{"formula": "Ruddlesden-Popper Sr2TiO4", "sg": "I4/mmm", "case": "Gd on the Sr site, substituted fraction x = 1/10", "xc": "HSE06", "remark": "doubtful", "total spin moment ms of the cell [Bohr magnetons]": 6.5, "highest spin moment of any atom [Bohr magnetons]": 6.937}
{"formula": "Al3NP2", "sg": "P63mc", "case": "neutral Al vacancy (next to 4 P), supercell of 48 atoms", "xc": "r2SCAN+D3(BJ)-ATM", "remark": "doubtful", "total spin moment ms of the cell [Bohr magnetons]": 0.188, "highest spin moment of any atom [Bohr magnetons]": 0.031}
{"formula": "Pb3Hf2SnO9", "sg": "P3m1", "case": "neutral Hf vacancy (site 1 of 2), supercell of 30 atoms", "xc": "GGA-PBEsol", "remark": "doubtful: the moment doesn't fit the electron count, so bands are partly filled on this k-mesh", "total spin moment ms of the cell [Bohr magnetons]": 2.855, "highest spin moment of any atom [Bohr magnetons]": 0.926}
{"formula": "zircon (ZrSiO4)", "case": "Rh on the Si site, 25% Rh doping", "xc": "optB86b-vdW", "total spin moment ms of the cell [Bohr magnetons]": 1, "highest spin moment of any atom [Bohr magnetons]": 0.566}